{"compound": "SiO2 (amorphous, surface OH: 4.1 nm⁻²)", "system": "band of the O-H stretch of OH bonded to Hf (the lower in wavenumber of 2 such; one mode per cell) at the reacting site before the step O-H* + O-Hf(OH)3* → (O)2Hf(OH)2* + H2O (earlier: HfCl4 binds at O-H and loses Cl as HCl, then H2O replaces the grafted group's Cl with OH, releasing HCl (three times)), computational cell 1.5 nm² in area", "method": "DFT (PBEsol)", "remark": "such values missed their lab check in r2SCAN+rVV10; one small patch, and a learned potential made the glass", "harmonic frequency ω [1/cm]": 3732}
{"compound": "hydroxylated monoclinic HfO2(-111), with 2.3 terminal OH and 2.3 bridging OH per nm²", "system": "band of the Hf-O stretch of OH bonded to Hf and In (mixed with the symmetric In-C stretch of CH3 bonded to In; In-O stretch of OH bonded to Hf and In; one mode per cell) at the reacting site after the step O-H* + InMe3 → O-InMe2* + CH4, 1.3 nm² cell", "method": "rev-vdW-DF2", "remark": "such values missed their lab check in r2SCAN+rVV10; the product may have lower forms; less sure, as it couples to atoms that were held", "harmonic frequency ω [1/cm]": 466}
{"compound": "amorphous InGaZnO4 with 6.9 OH per nm²", "system": "band of the bend of OH bonded to Ga and In (the highest in wavenumber of 4 such; one mode per cell) at the reacting site after the step O-H* + WF6 → O-WF5* + HF, 1.2 nm² cell", "method": "r2SCAN+rVV10", "remark": "such values missed their lab check in r2SCAN+rVV10; one small patch, and a learned potential made the glass; the product may have lower forms", "harmonic frequency ω [1/cm]": 1111, "ν̃_harm with H replaced by ²H [1/cm]": 814}
{"compound": "OH/Si(111) at 1 ML coverage (one OH atop each surface Si)", "system": "band of the O-H stretch of hydrogen-bonded OH bonded to Si (2 modes per cell) at the reacting site after the step O-H* + MoO2Cl2 → O-MoO2Cl* + HCl, computational cell 1.2 nm² in area", "method": "rev-vdW-DF2", "remark": "an idealized termination; the product may have lower forms", "intensity-weighted harmonic frequency ΣI_iω_i/ΣI_i [1/cm]": 3439}
{"compound": "β-Si3N4(10-10) with 4.5 NH2 and 4.5 NH per nm²", "system": "band of the symmetric N-H stretch of hydrogen-bonded NH2 bonded to Si (one mode per cell) at the reacting site after the step N-H* + SiMe3(NMe2) → N-SiMe3* + HNMe2, 1.3 nm² cell", "method": "HSE06-D3(BJ)", "remark": "such values missed their lab check in r2SCAN+rVV10; the product may have lower forms", "harmonic frequency ω [1/cm]": 3480}
{"compound": "wurtzite GaN", "system": "substitutional lithium on the gallium site complexed with substitutional magnesium on the gallium site, charge -1, C1 but nearly Cs symmetry, local vibrational mode: the 2nd highest of 5, in a phonon gap", "method": "RPBE at r2SCAN's lattice", "remark": "its lab check passed, but had no case like this", "harmonic frequency ω [1/cm]": 492}
{"compound": "hydroxylated α-Al2O3(1-102), with 4.1 terminal OH and 4.1 bridging OH per nm²", "system": "band of the Al-O stretch of OH bonded to Al (5 modes per cell), 1.2 nm² cell", "method": "r2SCAN+rVV10", "remark": "such values missed their lab check in r2SCAN+rVV10", "intensity-weighted harmonic frequency ΣI_iω_i/ΣI_i [1/cm]": 686, "ν̃_harm with H replaced by ²H [1/cm]": 679}
{"compound": "HfZrO4", "space_group": "Pc", "system": "substitutional carbon on the oxygen site complexed with substitutional titanium on the hafnium site, polar orthorhombic phase, Hf and Zr in alternate (001) planes, charge +2, at a 3-fold site of O, C1 symmetry, local vibrational mode: the only one", "method": "PBEsol at r2SCAN's lattice", "remark": "its lab check passed, but had no case like this", "harmonic frequency ω [1/cm]": 954}